DFT results

When site-exchange disorder in AlTi (P4/mmm) (S<sub>LRO</sub> = 0.90, versus 1 for the ordered crystal and 0 for random site occupancy) is calculated with PBEsol, the RMS atomic displacement from lattice sites is 0.04 Å and the largest principal strain against the perfect crystal at equal volume (in any cell, uncertain by up to 2 points) is 1.1 %.
We ran PBEsol on randomly distributed O interstitials in Ru (P6<sub>3</sub>/mmc) (3.1 defects per 100 lattice sites) and found that its RMS atomic displacement from lattice sites is 0.11 Å, its largest principal strain against the perfect crystal at equal volume (in any cell, uncertain by up to 2 points) is 0.6 % and its average number of ruthenium atoms coordinating an interstitial is 4.
We ran PBEsol on randomly distributed C interstitials in Al<sub>2</sub>Cu (I4/mcm) (11.9 defects per 100 lattice sites) and found that its RMS atomic displacement from lattice sites is 0.28 Å, its largest principal strain against the perfect crystal at equal volume (in any cell, uncertain by up to 2 points) is 2.4 %, its average number of aluminum atoms coordinating an interstitial is 4.9 and its average number of copper atoms coordinating an interstitial is 0.4.
When randomly located copper vacancy defects (V_Cu) in AlCu (C2/m) (defect-to-lattice-site ratio 12.0:100, corresponding to 24% of the copper positions) is calculated with PBEsol, the RMS atomic displacement from lattice sites is 0.21 Å and the largest principal strain against the perfect crystal at equal volume (in any cell, uncertain by up to 2 points) is 2.6 %.
We ran PBEsol on site-exchange disorder in HfAl<sub>3</sub> (I4/mmm) (tetragonal D022, degree of long-range order 0.00 on a scale from 0 for random to 1 for ordered) (remark: a cell changed shape, which a film might not allow) and found that its RMS atomic displacement from lattice sites is 0.30 Å and its largest principal strain against the perfect crystal at equal volume (in any cell, uncertain by up to 2 points) is 11.9 %.
When randomly distributed substitutional Mo on Al sites in AlMo<sub>3</sub> (Pm-3n) (defect-to-lattice-site ratio 12.0:100, corresponding to 48% of the aluminum positions) is calculated with PBEsol, the RMS atomic displacement from lattice sites is 0.02 Å and the largest principal strain against the perfect crystal at equal volume (in any cell, uncertain by up to 2 points) is 0.1 %.
We ran PBEsol on randomly distributed substitutional Al on W sites in W<sub>2</sub>N (I4<sub>1</sub>/amd) (defect-to-lattice-site ratio 3.1:100, corresponding to 5% of the tungsten positions) and found that its RMS atomic displacement from lattice sites is 0.05 Å and its largest principal strain against the perfect crystal at equal volume (in any cell, uncertain by up to 2 points) is 0.9 %.
We ran PBEsol on randomly placed Ni vacancies in NiSi2 (Fm-3m) (5.8 per 100 lattice sites, or 17% of the Ni sites) and found that its RMS atomic displacement from lattice sites is 0.10 Å and its largest principal strain against the perfect crystal at equal volume (in any cell, uncertain by up to 2 points) is 0.4 %.